Computed values

| Crystal | Space group | Case | Theory | Remark | Result |
|---|---|---|---|---|---|
| CdCaBaAs₂(100) surface | No. 36 | 6.6 Å film | DFT-r2SCAN | - | surface formation energy 0.88 J/m2 |
| SnIrCa(100) surface | No. 129 | 11.0 Å film | DFT (LDA) | - | electronic density of states near the Fermi level (within about 0.2 eV) 0.559 states/eV per atom |
| Zn₄Mg₂GeO₈ | No. 139 | - | MACE-MPA-0 (machine-learned potential) | - | volume per atom 10.6 Å³ per atom |
| Sb₂SeTe₂ | No. 12 | ultrathin sheet, 2 layers | rev-vdW-DF2 | - | conduction band minimum below the vacuum level 4.73 eV |
| Pd₂PtMg₃ | No. 123 | - | DFT-r2SCAN | - | formation energy per atom -0.79 eV per atom |
| Zn₂AuMg(100) surface | No. 119 | 10.1 Å film | DFT-HSE06 | - | electronic density of states near the Fermi level (within about 0.2 eV) 0.270 states/eV per atom |
| AlInSr₃Si₂ | No. 44 | - | HSE12s | - | calculated band-gap energy 0.00 eV |
| NiRhP | No. 129 | - | DFT-r2SCAN | - | volume per atom 11.8 Å³ per atom |
| Zn₂Pt₇Sr₃ | No. 12 | In(Zn), 1 in 6 | AM05 | doubtful: it includes the strain energy of another functional's geometry | ΔE_sub 0.43 eV |
| SnPb₄SeTe₄ | No. 166 | - | r²SCAN+rVV10 | - | formation energy per atom -0.48 eV per atom |
| Ir₂HfY(110) surface | No. 123 | 9.1 Å film | PET-OMAD-S (machine-learned potential) | - | surface formation energy 1.57 J/m2 |
| Mn₃N₂ | - | (101) slab, about 11 Å thick, with Cd for the outermost Mn | HSE03 | - | net spin moment 1.56 μB/atom |
| Fe3Co2Ni2 | R3m | (11-20) surface, 4.9 Å film | PET-OMat-S (machine-learned potential) | - | surface formation energy 2.35 J/m2 |
| GaCu₂Ca₂(100) surface | No. 71 | 6.3 Å film | DFT-PBEsol | - | calculated band-gap energy 0.00 eV |
| AgCo₄Nb | No. 216 | Nb(Co)⁰, 24-atom cell | DFT-r2SCAN | - | average outward displacement of the defect's nearest neighbors 0.062 Å; greatest distance moved by any host atom 0.095 Å |
| ordered GaSe₀.₇₅S₀.₂₅ | No. 26 | ultrathin sheet, 2 layers | HSE06+D3 | - | average nearest-neighbour interatomic distance 2.409 Å; thickness between the outermost atoms 13.04 Å; average interlayer spacing 8.218 Å |